Calculated properties

[r²SCAN] AgCuFe2O4 (P-6m2, #187), neutral Cu antisite on the Fe site (Cu_Fe), 32-atom simulation cell (remark: doubtful): mean outward shift of the defect site's first shell of neighbours = -0.011 Å, largest shift of a host atom = 0.022 Å